Melting point, by material and method

### B2 ZrZn
| source | value | notes |
|---|---|---|
| measured | 1050 °C, or 1323 K | incongruent |
| PET-MAD, by thermodynamic integration, by a universal potential | 1524 K | calculated |

### zinc-blende ZnSe (F-43m)
| source | value | notes |
|---|---|---|
| measured | 1520 °C, or 1793 K | maximum melting point |
| measured | 1797 K | - |
| measured | 1515 °C, or 1788 K | zinc blende |
| r2SCAN meta-GGA | 1604 K | calculated |

### orthorhombic OsB2 (Pmmn)
| source | value | notes |
|---|---|---|
| measured | 1870 °C, or 2143 K | - |
| r2SCAN meta-GGA | 2131 K | calculated |

### rock-salt NaF (Fm-3m)
| source | value | notes |
|---|---|---|
| measured | 995 °C, or 1268 K | rock-salt |
| measured | 992 °C, or 1265 K | villiaumite |
| r2SCAN meta-GGA | 1280 K | calculated |
| PET-MAD corrected by r2SCAN, by thermodynamic integration | 1266 K | calculated |